Calculated properties

* zinc-blende ZnS [No. 216], Na(Zn)-V(S) pair, charge +1, atom: Zn with 3 S at 2.24 to 2.25 Å, 3.0 Å from the defect: DFT-r2SCAN Bader charge of Zn (ground state) 0.89 e, change in the Bader charge of Zn (from the perfect crystal) -0.05 e